Calculated properties

a free-standing (010) film of 6 cation layers cut from polar orthorhombic (Pca21) ZrO2 (polar axis c, 2×1 cell, bare, doped with 2 Gd for Zr and 1 O vacancy per 54 Å² cell, dopants in the second cation layer) was studied in r2SCAN+rVV10 (remark: not checked against measurements; the doped film is only metastable), where its ΔE$_{sol}$ (host + bixbyite Gd$_{2}$O$_{3}$ → doped host + monoclinic ZrO$_{2}$) equals -0.001 eV per Gd and its dopant-induced shift in the vacuum-level step ΔE$_{vac}$ (dopant side minus far side) equals 0.29 eV.